DFT results

RbAu (space group F-43m, no. 216) by PBE → net magnetization 0.00 μ_B/atom
Sr2Cu(SeO3)2Cl2 (space group P2_1/c, no. 14) by r2SCAN → net magnetization 0.00 μ_B/atom
RbTaSe3 (space group P6_3mc, no. 186) by HSEsol → net magnetization 0.00 μ_B/atom
KBaOsO4 (space group I4mm, no. 107) by r2SCAN → net magnetization 0.00 μ_B/atom
Be2VN3 (space group Cmc2_1, no. 36) by r2SCAN → net magnetization 0.00 μ_B/atom
Th3Co3Sb4 (space group I-43d, no. 220) by r2SCAN → net magnetization 0.30 μ_B/atom
KCo4O8 (space group P6_3/mmc, no. 194) by r2SCAN (remark: the magnetic order is undecided) → net magnetization 0.00 μ_B/atom
Ti3B5C (space group P-62m, no. 189) by r2SCAN → net magnetization 0.00 μ_B/atom
ZrTaOs2Si2 (space group Pmn21) by r2SCAN → net magnetization 0.00 μ_B/atom
Cs2CaSnBr6 (space group P2_1/c, no. 14) by HSEsol → net magnetization 0.00 μ_B/atom
Eu2CdN2 (space group I4/mmm, no. 139) by r2SCAN → net magnetization 0.00 μ_B/atom
CaIn2Te4 (space group I-4, no. 82) by r2SCAN+rVV10 → net magnetization 0.00 μ_B/atom